Computed values

DFT (PBEsol) gives the (100) tetragonal TiNi8 surface (I4/mmm, no. 139) (thickness t = 14.9 Å) a net magnetic moment μ of 0.29 Bohr magnetons per atom.